First-principles data

Compound	Symmetry	Case	Theory	Remark	Result
amorphous HfO2 with 6.7 OH/nm²	-	(cyclopentadienyl)tris(dimethylamido)hafnium adsorbed on a full inhibitor layer of pyrrole (bound by pyrrole + OH* → C4H4N* + H2O; 3.3 per nm²), in-plane cell area 1.19 nm², pressure of the gas 10 Pa	transition-state theory on rev-vdW-DF2//r²SCAN+rVV10	not checked against measurements; one patch of a glass that a learned potential made; with estimated vibrations	log10(θ) at adsorption-desorption equilibrium for the intact molecule, 250 °C, reactions ignored -7.8
amorphous 5:1:3 indium-gallium-zinc oxide	-	O atom (bonded to 3 In; 1.74 Å from the defect) at interstitial H (charge +1; as a hydroxyl; nearest metals Zn at 2.4 Å, In at 2.5 Å, In at 2.8 Å, In at 3.0 Å and In at 3.1 Å)	LAK on r²SCAN geometries	such values missed their lab check; a learned potential made the glass	electric quadrupole coupling constant C_Q of the O-17 nucleus -3.24 MHz
amorphous WO3 with 4.1 OH per nm² (a model of tungsten's native oxide)	-	reaction O-H* + Hf(OiPr)4 → O-Hf(OiPr)3* + iPrOH (Hf(OiPr)4 = tetraisopropoxohafnium), 1.46 nm² cell	rev-vdW-DF2//r²SCAN+rVV10	not checked against measurements; one patch of a glass that a learned potential made; other bonds change too	E(adsorbed products) − E(separated reactants) -2.50 eV; ΔEr for non-interacting reactants going to non-interacting products -1.38 eV; energy cost of desorbing the volatile by-product 1.11 eV
RuSiTi	Pnma	at the r2SCAN equilibrium geometry, lattice constants ordered b < a < c	PBEsol	-	average Fermi velocity 2.02 ×10⁵ m/s
stepped 4H-SiC(0001) surface with bilayer steps, H-terminated except at the reaction site	-	reaction SiH3CH3(g) → SiH2CH3* + H* (dissociative adsorption; SiH2CH3 goes to the C atom and H to the Si atom) at an atom of a step's edge and a top atom bonded to it (bare C and bare Si), 2.62 nm² surface cell	HSE06-D3(BJ)//r²SCAN+rVV10	not checked against measurements	adsorption energy of the reactant before it reacts (negative values mean binding) -0.78 eV; E(product) − E(separated reactants) -2.89 eV
amorphous In-Ga-Zn oxide (In:Ga:Zn = 1:3:2)	-	O atom (bonded to 1 In, 1 Ga and 2 Zn; to 1 In, 1 Ga and 1 Zn without the defect; 3.08 Å from the defect) at an O vacancy (charge 0; the missing O was bonded to 1 In and 2 Ga; nearest metals Ga at 1.5 Å, Ga at 1.6 Å, In at 2.7 Å, Zn at 3.3 Å and In at 3.5 Å)	r2SCAN	not checked against measurements; a learned potential made the glass; with the core hole its sign may differ	initial-state ΔBE(O 1s) vs. the O mean in the defect-free film -0.24 eV; defect-induced initial-state shift in the O 1s binding energy of the same atom -0.12 eV
reaction Ir(MeCp)(cod)(g) + 9/2 chd(g) → Ir(s) + 9/2 C6H6(g) + 7 C2H4(g)	-	chd: 1,3-cyclohexadiene, cod: 1,5-cyclooctadiene	optB88-vdW//rev-vdW-DF2	this method missed its lab check, putting depositions too far uphill	reaction energy without zero-point or thermal corrections 0.42 eV; reaction Gibbs energy at 200 °C with all gaseous species at partial pressures of 1 bar -4.78 eV; reaction Gibbs energy at 300 °C with all gaseous species at partial pressures of 1 bar -5.75 eV; reaction Gibbs energy at 400 °C with all gaseous species at partial pressures of 1 bar -6.72 eV
B_i at the Σ9(221)[1-10] STGB in RuAl (CsCl type)	-	segregant areal density 3.75 nm^-2	r2SCAN	-	smallest distance between an boron atom and any ruthenium atom 2.07 Å; smallest distance between an boron atom and any aluminum atom 2.21 Å; QTAIM (Bader) atomic charge of the B solute -0.54 e; solute-induced expansion normal to the boundary (relative to the clean boundary) 0.30 Å
MoO(NH)(OH)Cl2 adsorbed on Mo/N-terminated β-Mo2N(001)	-	-	optB88-vdW//rev-vdW-DF2	the same calculation in rev-vdW-DF2 missed its lab check	formation energy with Mo(s), HCl(g), NH3(g), H2O(g) and H2(g) as reference species -6.25 eV
Sn adatom on Mo(110)	-	unreacted adsorbed state	RPBE	the same calculation in r2SCAN+rVV10 missed its lab check	energy gain on adsorption of an isolated atom, E(slab) + E(free atom) − E(adatom/slab) 3.86 eV
cubic AsB	F-43m	Co-for-B substitution (Co_B), net charge: -1, number of unpaired electrons: 3	r²SCAN + T-matrix	not checked against measurements; leaves out scattering by the defect's spin or reorientation	frequency of resonant phonon scattering 3.8 THz
BaMg2Pb2	P4/nmm	r2SCAN-relaxed structure	HSE06 + Boltzmann transport with a constant mean free path	the same calculation in r2SCAN missed its lab check; the mean Hall coefficient's sign depends on the scattering that is assumed; so anisotropic that a polycrystal's value can lie far from the mean; numerically unsure, as it hardly conducts in one direction	normal Hall coefficient at 295 K (low field along a, negative for n-type conduction) 7.42 ×10⁻¹⁰ m³/C; low-field ordinary Hall coefficient RH at 295 K for B ∥ c 4.16 ×10⁻¹⁰ m³/C; direction-averaged initial slope dρ_H/dB of the ordinary Hall resistivity at 295 K (negative if electron-like) 6.33 ×10⁻¹⁰ m³/C
the aqueous equilibrium C3H4NS⁺ ⇌ C3H3NS + H⁺	-	ligand, in any protonation state: thiazole	ωB97M-V/C-PCM//B3LYP-D4 with no outer waters and a literature proton hydration energy	the same calculation in ωB97M-V/SMD missed its lab check	pK_a at 25 °C -1.2
Sn vacancy (V_Sn) in a free-standing puckered SnS monolayer	-	-	HSE06	not checked against measurements	formation enthalpy of the neutral defect relative to α-Sn 1.38 eV; energy of formation when neutral, tin-rich environment 1.38 eV; energy of formation when neutral, sulfur-rich environment 0.57 eV
Co	Fm-3m	unsupported 0.2-nm-thick nanosheet with (111) faces, made, 1-atomic-layer slab	r²SCAN on rescaled PBEsol geometries	-	highest atom-resolved magnetic moment 2.02 μ_B; net total of the atom-resolved magnetic moments (1-atom cell) 2.02 μ_B
amorphous In2O3	-	In atom (neighbours O at 2.08, 2.12, 2.14, 2.20, 2.30 and 2.35 Å; nearest metal In at 3.04 Å; 4.64 Å from the defect) at an O vacancy (charge +1; the missing O was bonded to 3 In; nearest metals In at 2.0 Å, In at 2.1 Å, In at 2.5 Å, In at 3.4 Å and In at 3.7 Å)	HSE06 on r²SCAN geometries	a learned potential made the glass; this form is never the stable one in HSE06	s-projected atomic spin population (PAW sphere) 0.001 electrons; l = 1 projected spin population in the atom's PAW augmentation sphere 0.000 electrons; d-projected spin population within the atomic PAW sphere 0.000 electrons